Task: estimate the MACE-MPA-0 (machine-learned potential) result for BaSnZr$_2$O$_6$ [Pmm2] (-3.6% (010) biaxial strain, out-of-plane dimension fixed).
Answer: ΔE vs. the undeformed cell 43.93 meV per atom and average in-plane normal stress (+ tensile, − compressive) -13.97 GPa

Task: estimate the r2SCAN+D3(BJ) result for stannic fluoride (SnF$_4$) [I4/mmm] (+1.6% (001) biaxial strain, out-of-plane dimension fixed).
Answer: ΔE vs. the undeformed cell 5.032 meV per atom and average in-plane normal stress (+ tensile, − compressive) 4.668 GPa